First-principles data

## calcium silicon nitride (I-42d, #122)
DFT (r2SCAN) results
ρ: 3.33 g/cm3
energy relative to competing phases: 17 meV per atom
cohesive energy (E_coh): 5.51 eV/atom

## Tm4S3 (R-3m, #166)
DFT (PBEsol) results
ρ: 8.71 g/cm3
Fermi-level density of states: 0.34 per eV per atom

## Ta4Pd5Sn5 (I-4, #82)
Meep, on r2SCAN with the gap of HSE06 results
polarization extinction ratio (PER) of the wire grid at 365 nm: 33.3 dB
WGP transmittance at 365 nm: 65 %

## KAuTe(11-20) slab (P63/mmc, #194)
DFT (r2SCAN) results
specific surface energy: 0.3 J/m^2

## Cu2Si2As3P (P21/m, #11)
r2SCAN, from the Fermi surface results
average unscreened plasma frequency: 1.14 eV

## Ni15Ti4O24 (P-3m1, #164)
r2SCAN+DMFT at 600 K with no U on the anions results
optical absorption edge of the insulator at α = 5 μm⁻¹ from dynamical mean-field theory: 2.4 eV
solar-weighted absorptance of the 200-nm-thick insulator film from dynamical mean-field theory: 38 %
DMFT absorption coefficient at 633 nm: 2.4 per μm
reflectivity at 633 nm (DMFT): 15 %

## zinc-blende aluminium antimonide
r2SCAN's bands fitted to HSE06's (with spin-orbit coupling) results
band-gap energy of the bands employed, from HSE06 with spin-orbit coupling (SOC): 1.54 eV

## Sb2Te3 (Pnma), temperature: 600, bands: hse06
Boltzmann transport at a constant relaxation time (r2SCAN's bands fitted to HSE06's, with spin-orbit coupling) results
undoped Seebeck coefficient at 600 K: -80 μV K⁻¹

## Mg2Zr7O16 (P-1, #2), temperature: 300
Boltzmann equation in PET-MAD, on a structure that the potential relaxed and DFT didn't results
MLIP-BTE fraction of phonon thermal conductivity arising from intermode tunneling at 300 K: 43.93 %
relative weight of the four-phonon channel in the scattering of phonons that carry heat, from MLIP-based Boltzmann transport at 300 K: 3.3 %
Λ_50 at 300 K (phonon BTE, MLIP): 15.4 nm
lattice thermal conductivity κ_a at 300 K (Boltzmann transport, ML potential): 2.56 W m⁻¹ K⁻¹
κ_L along b at 300 K (BTE, MLIP): 2.21 W m⁻¹ K⁻¹
MLIP-based BTE lattice thermal conductivity along c at 300 K: 2.12 W m⁻¹ K⁻¹

## Li4Ti3S8 (R-3m, #166)
DFT (r2SCAN) results
shear elastic modulus: 34 GPa
elastic modulus: 84 GPa

## KNa3Si8 (P6/mmm, #191)
DFT (r2SCAN) results
lowest plasma energy E_p over electric-field directions: 2.33 eV
intermediate principal plasma energy normalized to the largest: 1
integrated solar absorptance A_sol of an optically flat surface: 51 %
light transmittance τ_v of a layer of thickness 10 nm under daylight illumination: 85 %
plasmonic figure of merit −ε′/ε″ at 633 nm: 0.00
reflectance at 633 nm: 39 %

## BaCdSiS4 (Ama2)
r2SCAN+rVV10 results
heat of formation: -1.4 eV/atom

## Nb3CN(013) slab (Fddd, #70)
DFT (r2SCAN) results
specific surface energy: 2.0 J/m^2

## BaMn2Ge2 (I4/mmm, #139), double counting: fixed, bands: r2scan, kelvin: 600, wavelength: 5000
r2SCAN+DMFT at 600 K with a fixed double counting results
band gap in the paramagnetic state (DMFT optics): 0.0 eV
reflectivity at 5000 nm (DMFT): 72 %
DMFT absorption coefficient at 5000 nm: 15.2 per μm
∫σ_DMFT(ω)dω/∫σ_band(ω)dω for ħω below 0.5 eV: 67 %
share of incident solar energy absorbed by a flat surface in DMFT: 51 %
T_vis of a 10 nm metal film from DMFT: 33 %

## InGaAlBiSb2(01-13) slab (P3m1, #156)
DFT (r2SCAN) results
specific surface energy: 0.5 J/m^2

## zinc-blende InSb (F-43m)
r2SCAN+rVV10 results
ρ: 5.67 g/cm3
energy relative to competing phases: -183 meV per atom
cohesive energy (E_coh): 2.92 eV/atom
measured: density = 5.76 g/cm³ (solid at its melting point), cohesive energy = 2.8 eV per atom (zincblende)

## Ti3Cu (Pm-3n)
DFT (PBEsol) results
compression modulus: 134 GPa

## germanium(II) telluride (P213, #198)
r2SCAN+rVV10 results
ρ: 6.28 g/cm3
energy relative to competing phases: 46 meV per atom
cohesive energy (E_coh): 3.29 eV/atom
measured: GeTe (R3m): density = 6.14 g/cm³, cohesive energy = 589 kJ/mol, or 3.05 eV per atom (heats of formation)

## Pd2HfS6 (P-3m1, #164)
hybrid DFT (HSE06) results
theoretical direct gap E_g^dir: 1.18 eV

## MnRh2O4 (Fd-3m, #227)
r2SCAN+U results
compression modulus: 189 GPa

## RbUSbO6 (P41)
DFT (r2SCAN) results
heat of formation: -2.5 eV/atom

## AgZn2GaSe4 (Pc, #7)
DFT (r2SCAN) results
average volume per atom: 24 Å3/atom

## HoAgS2 (R-3m, #166)
r2SCAN+rVV10 results
remark: 4f moments left out
magnetic moment: 0.0 μ_B/atom

## Ge2TeI2 (R-3m)
HSE06+D3 results
average volume per atom: 30 Å3/atom

## YSiI (P-3m1, #164)
DFT (r2SCAN) results
bandwidth of hyperbolic dispersion: 1.62 eV
chroma: 16
L* colour parameter: 66
a* value: 10
colour coordinate b*: 13
lowest plasma energy E_p over electric-field directions: 0.41 eV

## NaFePtO4 (P2/m, #10), temperature: 300
Boltzmann equation in PET-OMat, on a structure that the potential relaxed and DFT didn't results
MLIP-BTE fraction of phonon thermal conductivity arising from intermode tunneling at 300 K: 1.88 %
relative weight of the four-phonon channel in the scattering of phonons that carry heat, from MLIP-based Boltzmann transport at 300 K: 9.4 %
Λ_50 at 300 K (phonon BTE, MLIP): 31.6 nm
lattice thermal conductivity κ_a at 300 K (Boltzmann transport, ML potential): 9.33 W m⁻¹ K⁻¹
κ_L along b at 300 K (BTE, MLIP): 20.82 W m⁻¹ K⁻¹
MLIP-based BTE lattice thermal conductivity along c at 300 K: 2.57 W m⁻¹ K⁻¹

## Cs2NaInBi2 (Ibam)
hybrid DFT (HSE06) results
theoretical bandgap energy: 0.8 eV

## HgZnTe2 (Pna21, #33)
DFT (r2SCAN) results
average volume per atom: 32 Å3/atom

## Ho6RuO12 (R-3, #148)
DFT (r2SCAN) results
average volume per atom: 13 Å3/atom

## CsBiUO6(100) slab (Imma, #74)
DFT (r2SCAN) results
remark: may be polar
specific surface energy: 0.5 J/m^2

## CsGaP (P42/mcm)
DFT (r2SCAN) results
shear elastic modulus: 4 GPa
elastic modulus: 10 GPa

## Rb6SnI8 (R-3)
r2SCAN+rVV10 results
magnetic moment: 0.0 μ_B/atom